Computed values

Ca3GeO5 [P4/ncc] | DD-RSH-CAM with spin-orbit coupling | calculated excess of the least direct gap over the band gap by DD-RSH-CAM 0.00 eV
Ca2WTeO8 [P2] | DD-RSH-CAM with spin-orbit coupling | calculated excess of the least direct gap over the band gap by DD-RSH-CAM 0.11 eV
SrAgCuSiTe4 [I-4] | DD-RSH-CAM with spin-orbit coupling | calculated excess of the least direct gap over the band gap by DD-RSH-CAM 0.00 eV
wadeite-type Rb2SnSi3O9 | DD-RSH-CAM with spin-orbit coupling | calculated excess of the least direct gap over the band gap by DD-RSH-CAM 0.37 eV
Al7Te10 [R32] | DD-RSH-CAM with spin-orbit coupling | calculated excess of the least direct gap over the band gap by DD-RSH-CAM 0.04 eV
CsSnF3 [R3m] | DD-RSH-CAM with spin-orbit coupling | calculated excess of the least direct gap over the band gap by DD-RSH-CAM 0.00 eV
Sr2Mg3Se5 [C2/m] | DD-RSH-CAM with spin-orbit coupling | calculated excess of the least direct gap over the band gap by DD-RSH-CAM 0.00 eV
ZnGeP2 [P-4m2] | DD-RSH-CAM with spin-orbit coupling | calculated excess of the least direct gap over the band gap by DD-RSH-CAM 0.18 eV
MgCd3S4 [P-43m] | DD-RSH-CAM with spin-orbit coupling | calculated excess of the least direct gap over the band gap by DD-RSH-CAM 0.00 eV
LiZn2PSe [R3m] | DD-RSH-CAM with spin-orbit coupling | calculated excess of the least direct gap over the band gap by DD-RSH-CAM 0.00 eV
Al2TeS4 [I4/m] | DD-RSH-CAM with spin-orbit coupling | calculated excess of the least direct gap over the band gap by DD-RSH-CAM 0.31 eV
chalcopyrite CdSiAs2 | DD-RSH-CAM with spin-orbit coupling | calculated excess of the least direct gap over the band gap by DD-RSH-CAM 0.00 eV
Cs2AgVSe4 [Fddd] | DD-RSH-CAM with spin-orbit coupling | calculated excess of the least direct gap over the band gap by DD-RSH-CAM 0.24 eV